r2SCAN+rVV10 predicts that β-SeSn has an in-plane effective electron mass m*e,∥ of 0.99 m₀, an electron effective mass mn* (density of states) of 0.45 m₀, an effective DOS Nc (T = 300 K) of 7.5e+18 cm⁻³, a ΔE to next CB of 2.53 eV, a hole mass of 0.12 m₀ and an effective mass of holes within the layers of 0.087 m₀. Measurements on SeSn (orthorhombic, distorted NaCl, Pnma) find a hole mass of 0.15 m_e. r2SCAN+rVV10 predicts that Cl2I4ReTl2 [C2/m, no. 12] has an in-plane effective electron mass m*e,∥ of 0.91 m₀, an electron effective mass mn* (density of states) of 2.0 m₀, an effective DOS Nc (T = 300 K) of 6.9e+19 cm⁻³, a separation between the lowest conduction band and the next one of the same spin of 0.34 eV, a hole mass of 1.5 m₀ and an effective mass of holes within the layers of 1.5 m₀. r2SCAN+U+rVV10 predicts that Hg2MnCl6 [C2/m] has an in-plane effective electron mass m*e,∥ of 0.42 m₀, an electron effective mass mn* (density of states) of 0.42 m₀, an effective DOS Nc (T = 300 K) of 6.9e+18 cm⁻³, a separation between the lowest conduction band and the next one of the same spin of 0.66 eV, a hole mass of 2.6 m₀ and an effective mass of holes within the layers of 1.7 m₀. r2SCAN+rVV10 predicts that C4H2CuN2O2 [C2/c, no. 15] has an in-plane effective electron mass m*e,∥ of 13 m₀, an electron effective mass mn* (density of states) of 20 m₀, an effective DOS Nc (T = 300 K) of 2.2e+21 cm⁻³, a separation between the lowest conduction band and the next one of the same spin of 0.00 eV, a hole mass of 15 m₀ and an effective mass of holes within the layers of 10 m₀. r2SCAN+rVV10 gives RbGe2Cl5 [Cmcm] an in-plane effective electron mass m*e,∥ of 0.20 m₀, an electron effective mass mn* (density of states) of 1.3 m₀, an effective DOS Nc (T = 300 K) of 3.9e+19 cm⁻³, a ΔE to next CB of 0.00 eV, a hole mass of 0.54 m₀ and an effective mass of holes within the layers of 0.37 m₀. r²SCAN predicts that TlCrS2 [P21/m] has an in-plane effective electron mass m*e,∥ of 0.41 m₀, an electron effective mass mn* (density of states) of 0.58 m₀, an effective DOS Nc (T = 300 K) of 1.1e+19 cm⁻³, a separation between the lowest conduction band and the next one of the same spin of 0.06 eV, a hole mass of 1.8 m₀ and an effective mass of holes within the layers of 1.4 m₀. r2SCAN+rVV10 predicts that C16H11Cl4CsO6 [P-1, no. 2] has an in-plane effective electron mass m*e,∥ of 2.9 m₀, an electron effective mass mn* (density of states) of 4.3 m₀, an effective DOS Nc (T = 300 K) of 2.3e+20 cm⁻³, a ΔE to next CB of 0.04 eV, a hole mass of 5.8 m₀ and an effective mass of holes within the layers of 4.0 m₀. r2SCAN+rVV10 gives NaAgCl4 [P21/c] an in-plane effective electron mass m*e,∥ of 2.0 m₀, an electron effective mass mn* (density of states) of 1.8 m₀, an effective DOS Nc (T = 300 K) of 6.2e+19 cm⁻³, a ΔE to next CB of 0.34 eV, a hole mass of 3.1 m₀ and an effective mass of holes within the layers of 3.5 m₀. r2SCAN+rVV10 gives Na(NH3)I [P21/m] an in-plane effective electron mass m*e,∥ of 0.36 m₀, an electron effective mass mn* (density of states) of 0.35 m₀, an effective DOS Nc (T = 300 K) of 5.2e+18 cm⁻³, a ΔE to next CB of 1.33 eV, a hole mass of 1.5 m₀ and an effective mass of holes within the layers of 1.3 m₀. r2SCAN+rVV10 gives I6SbY [C2, no. 5] an in-plane effective electron mass m*e,∥ of 1.8 m₀, an electron effective mass mn* (density of states) of 2.4 m₀, an effective DOS Nc (T = 300 K) of 9.3e+19 cm⁻³, a ΔE to next CB of 0.17 eV, a hole mass of 1.2 m₀ and an effective mass of holes within the layers of 1.2 m₀. r2SCAN+rVV10 gives BrClIPu [Imm2, no. 44] an in-plane effective electron mass m*e,∥ of 4.2 m₀, an electron effective mass mn* (density of states) of 9.0 m₀, an effective DOS Nc (T = 300 K) of 6.7e+20 cm⁻³, a separation between the lowest conduction band and the next one of the same spin of 0.01 eV, a separation between the spin-up and spin-down conduction band minima of 1.67 eV and a hole mass of 10 m₀. r2SCAN+U+rVV10 predicts that H6NO6P2V [Cmc2_1, no. 36] has an in-plane effective electron mass m*e,∥ of 13 m₀, an electron effective mass mn* (density of states) of 19 m₀, an effective DOS Nc (T = 300 K) of 2.1e+21 cm⁻³, a separation between the lowest conduction band and the next one of the same spin of 0.00 eV, a hole mass of 7.7 m₀ and an effective mass of holes within the layers of 5.3 m₀. r2SCAN+rVV10 gives C22H24La2O16 [P-1, no. 2] an in-plane effective electron mass m*e,∥ of 7.4 m₀, an electron effective mass mn* (density of states) of 8.3 m₀, an effective DOS Nc (T = 300 K) of 6e+20 cm⁻³, a ΔE to next CB of 0.16 eV, a hole mass of 9.0 m₀ and an effective mass of holes within the layers of 6.1 m₀. r2SCAN+U+rVV10 predicts that Br6PuTi [C2/m, no. 12] has an in-plane effective electron mass m*e,∥ of 3.0 m₀, an electron effective mass mn* (density of states) of 2.8 m₀, an effective DOS Nc (T = 300 K) of 1.2e+20 cm⁻³, a separation between the lowest conduction band and the next one of the same spin of 0.07 eV, a separation between the spin-up and spin-down conduction band minima of 0.84 eV and a hole density-of-states effective mass of 16 m₀. r2SCAN+U+rVV10 predicts that Cl4GeMn [C2/m, no. 12] has an in-plane effective electron mass m*e,∥ of 0.51 m₀, an electron effective mass mn* (density of states) of 1.7 m₀, an effective DOS Nc (T = 300 K) of 5.4e+19 cm⁻³, a separation between the lowest conduction band and the next one of the same spin of 0.28 eV, a hole mass of 2.0 m₀ and an effective mass of holes within the layers of 1.6 m₀. r2SCAN+rVV10 gives C12H30O24Sm2 [P-1, no. 2] an in-plane effective electron mass m*e,∥ of 5.9 m₀, an electron effective mass mn* (density of states) of 7.5 m₀, an effective DOS Nc (T = 300 K) of 5.1e+20 cm⁻³, a ΔE to next CB of 0.72 eV, a hole mass of 15 m₀ and an effective mass of holes within the layers of 11 m₀.